DFT results

We ran DFT (LDA) on the cubic Ti$_{4}$SnTe$_{8}$(001) surface (#216) (16.9 Å film) and found that its work function is 4.85 eV.